DFT results

With ωB97X-D3(BJ), we obtain for an intermediate in the gas-phase ligand metathesis CuI + BH3 → CuH + BH2I (multiplicity 1, old and new bonds coexisting, off-pathway) a Cu-I internuclear distance for the bond broken in going from reactants to products of 2.43 Å, a Mayer bond order (MBO) of the Cu–I bond cleaved during the reaction of 0.74, a B-H internuclear distance for the bond broken in going from reactants to products of 1.30 Å, a Mayer bond order (MBO) of the B–H bond cleaved during the reaction of 0.62, a separation of the copper and hydrogen atoms between which the reaction forms a bond of 1.67 Å and a Mayer bond order of the Cu–H bond formed in the reaction of 0.36.
Calculations on the homogeneous gas reaction in which CuI and SiH2Cl2 swap ligands to yield CuCl and SiH2ClI with ωB97X-D3(BJ) yield a length of the first reactant's copper–iodine bond undergoing reaction of 2.37 Å, a Mayer bond order in reactant 1 of the Cu–I bond involved in the reaction of 1.04, a Cu partial charge in the first reactant (Hirshfeld scheme) of 0.36 e, a length of the reacting Si–Cl bond in the second reactant of 2.04 Å, a Mayer bond order of the second reactant's reacting silicon–chlorine bond of 1.18 and a q(Si) (Hirshfeld, second reactant) of 0.35 e.
Calculations on the homogeneous gas-phase CuI + SiH3 reaction producing a free copper atom plus SiH3I with ωB97X-D3(BJ) yield a length of the first reactant's copper–iodine bond undergoing reaction of 2.37 Å, a Mayer bond order in reactant 1 of the Cu–I bond involved in the reaction of 1.04 and a Cu partial charge in the first reactant (Hirshfeld scheme) of 0.36 e.
With ωB97X-D3(BJ), we obtain for the activated complex of the gas-phase reaction in which SiH4 silylates CuI to yield Cu(SiH3) and HI (singlet-state reaction) a breaking Cu–I bond length of 2.46 Å, a Mayer bond order of the breaking Cu–I bond of 0.82, a breaking H–Si bond length of 2.51 Å, a Mayer bond order of the breaking H–Si bond of 0.13, a r(Cu–Si) for the bond being formed of 2.29 Å and a MBO of the forming Cu–Si bond of 0.82.
Calculations on the gas-phase ligand exchange CuI + SiH3N(CH3)2 → Cu(N(CH3)2) + SiH3I with ωB97X-D3(BJ) yield a length of the first reactant's copper–iodine bond undergoing reaction of 2.37 Å, a Mayer bond order in reactant 1 of the Cu–I bond involved in the reaction of 1.04, a Cu partial charge in the first reactant (Hirshfeld scheme) of 0.36 e, a length of the reacting Si–N bond in the second reactant of 1.72 Å, a Mayer bond order of the second reactant's reacting silicon–nitrogen bond of 1.11 and a q(Si) (Hirshfeld, second reactant) of 0.34 e.
With ωB97X-D3(BJ), we obtain for the transition state of the gas-phase abstraction CuI + CH3 → Cu + CH3I (doublet pathway) a breaking Cu–I bond length of 2.46 Å, a Mayer bond order of the breaking Cu–I bond of 0.78, a r(C–I) for the bond being formed of 2.47 Å and a MBO of the forming C–I bond of 0.49.
With ωB97X-D3(BJ), we obtain for an intermediate in the gas-phase ligand metathesis CuI + AlH3 → CuH + AlH2I (2S+1 = 1, both reactant-side and product-side bonds present) a Cu-I internuclear distance for the bond broken in going from reactants to products of 2.47 Å, a Mayer bond order (MBO) of the Cu–I bond cleaved during the reaction of 0.69, an Al-H internuclear distance for the bond broken in going from reactants to products of 1.80 Å, a Mayer bond order (MBO) of the Al–H bond cleaved during the reaction of 0.48, a separation of the copper and hydrogen atoms between which the reaction forms a bond of 1.61 Å and a Mayer bond order of the Cu–H bond formed in the reaction of 0.49.
Calculations on the CuI + SiH2Cl2 → CuCl + SiH2ClI TS (ligand exchange, gas phase) (singlet-state reaction) with ωB97X-D3(BJ) yield a breaking Cu–I bond length of 2.36 Å, a Mayer bond order of the breaking Cu–I bond of 1.00, a breaking Si–Cl bond length of 2.80 Å, a Mayer bond order of the breaking Si–Cl bond of 0.25, a r(Cu–Cl) for the bond being formed of 2.09 Å and a MBO of the forming Cu–Cl bond of 0.86.